| compound | symmetry | case | theory | remark | result |
|---|---|---|---|---|---|
| Hf3CO2 | I4/mmm | with the lattice vectors of Hf3CN2 | rSCAN | - | electronic DOS in a window of about ±0.2 eV centered on the Fermi energy 0.330 states/eV per atom |
| AgCuAu2 | Pmm2 | - | WC | - | electronic DOS in a window of about ±0.2 eV centered on the Fermi energy 0.300 states/eV per atom; Fermi-surface average of v_F 10.22 10⁵ m/s |
| MgRh2CuB | P4/mmm | - | LDA | doubtful | electronic DOS in a window of about ±0.2 eV centered on the Fermi energy 0.116 states/eV per atom |
| NbMoAl | Imma | - | r2SCAN | - | electronic DOS in a window of about ±0.2 eV centered on the Fermi energy 0.672 states/eV per atom; intraband plasma frequency ω_p (isotropic average) 3.494 eV; direction-averaged ρλ 15.59 10⁻¹⁶ Ω m² |